DD-PBE0 on HSE06 geometries run on indium gallium zinc oxide (InGaZnO4) (space group P2/m), P_O, Ga and Zn ordered in rows, charge 0, spin 1/2, on the O site with 2 Ga and 2 Zn at a mean 2.03 Å, about Cs symmetry, nucleus: In with 6 O at 2.13 to 2.24 Å, 3.44 Å from the atom with the most spin (remark: this charge is never the stable one; the isotropic part lacks core polarization) finished: Fermi contact hyperfine parameter a of ¹¹⁵In = -34.4 MHz, anisotropic ¹¹⁵In hyperfine interaction constant b (A∥ = a + 2b) = -0.07 MHz
DD-PBE0 on HSE06 geometries run on cubic indium sesquioxide, N_O–N_O, charge +3, spin 1/2, about C1 symmetry, nucleus: In with 5 O at 2.08 to 2.17 Å, 2.75 Å from the atom with the most spin (remark: the isotropic part lacks core polarization) finished: Fermi contact hyperfine parameter a of ¹¹⁵In = 22.1 MHz, anisotropic ¹¹⁵In hyperfine interaction constant b (A∥ = a + 2b) = 2.58 MHz